DFT results

We ran HSE06@PBE on BaCaOSe (P4/mmm) (at 1.5 GPa) and found that its computed smallest direct gap is 3.202 eV.
When CsGe₃VO₉ (P6̄c2) is calculated with PBE+U, the formation energy is -2.2 eV/atom.
We ran PBE on Tb2Y4Ni2Ga (Immm) and found that its lattice constant a is 9.292 Å, its lattice constant b is 9.628 Å and its lattice constant c is 9.975 Å.
When cubic perovskite RbPbCl₃ (Pm3̄m) (at 2 gigapascals) is calculated with r²SCAN, the hole mass (harmonic mean over directions) is 0.170 m_e.